{"compound": "Ag2HgGeTe2S2", "space_group": "C2", "method": "G0W0 from r2SCAN, with spin-orbit coupling where it matters, at 300 K", "G0W0 hole density-of-states effective mass [m₀]": 0.49}
{"compound": "B27 FeB", "method": "r2SCAN", "magnetic moment [μ_B/atom]": 0.00, "expt.": "saturation moment per atom = 0.56 μB (FeB type, bulk magnetic measurements)"}
{"compound": "NbVO4", "space_group": "I41md", "method": "r2SCAN+U+rVV10", "magnetic moment [μ_B/atom]": 0.33}
{"compound": "ordered Zn6Ga0.5Al1.5Sb4Te5", "space_group": "P1", "system": "gap: HSE06, wavelength: 1550, height: 310", "method": "MPB, on r2SCAN+rVV10 with the gap of HSE06", "minimum pitch between two waveguides at 1550 nm [nm]": 1176}
{"compound": "ZnCoSe2", "space_group": "P-4m2", "method": "r2SCAN", "volume [A^3/atom]": 22.0}
{"compound": "ZnBeTe2", "space_group": "P-4m2", "method": "r2SCAN", "mass per unit volume [g/cc]": 5.36, "energy above the lowest-energy combination of other phases [meV/atom]": 21, "crystal binding energy relative to isolated atoms [eV/atom]": 2.95}
{"compound": "La3CuO6", "space_group": "P2/m", "method": "HSE06", "κ_lat (a axis, 300 K, HSE06 BTE) [W m-1 K-1]": 5.37, "κ_L along b at room temperature (BTE, HSE06) [W m-1 K-1]": 5.19, "lattice thermal cond. κ_latt ∥ c (T = 300 K, HSE06, Boltzmann eq.) [W m-1 K-1]": 4.41, "phonon MFP at 50% of cumulative κ_L at room temperature from the HSE06 Boltzmann transport equation [nm]": 21.3, "mean phonon thermal conductivity κ_ph at room temperature for isotopically pure material (Boltzmann transport, HSE06) [W m-1 K-1]": 4.94, "four-phonon scattering rate normalized to the total rate for heat-carrying phonons at room temperature (BTE at the HSE06 level) [%]": 8.0}
{"compound": "RuAsSe", "space_group": "P2_1", "system": "(0 0 1) surface plane", "method": "r2SCAN+rVV10", "remark": "may be polar", "surface energy σ [J m⁻²]": 1.40}
{"compound": "InTeI", "space_group": "P3m1", "method": "r2SCAN+rVV10", "modulus of rigidity [GPa]": 9, "E [GPa]": 24}
{"compound": "RbSbTeO6", "space_group": "Imma", "system": "(112) surface", "method": "r2SCAN", "remark": "may be polar", "surface energy σ [J m⁻²]": 1.24}
{"compound": "CaIn3N4", "space_group": "P-43m", "system": "(1 1 0) surface plane", "method": "r2SCAN+rVV10", "surface energy σ [J m⁻²]": 1.24}
{"compound": "Mg6Pd3Sn", "space_group": "P-3m1", "system": "(11-20) surface plane", "method": "r2SCAN", "surface energy σ [J m⁻²]": 0.90}